DFT results

At the RPBE ΔSCF on r²SCAN+rVV10 geometries level, a surface W atom (bonded to 10 W, and to F of the adsorbate; 0.1 Å above the adsorbate-free surface's top heavy atom; one of 4 alike) beside reacted CF3 (split into CF (on W) and 2 × F (on W)) on bare W(110) surface (areal coverage of 0.88 per square nanometer) (remark: its lab check passed, but had no case like this; other products may be lower) shows a W 4f7/2 core-level binding energy relative to E_F (calibrated against one experimental peak) of 31.39 eV and a W 4f7/2 BE shift from the substrate signal of 0.00 eV.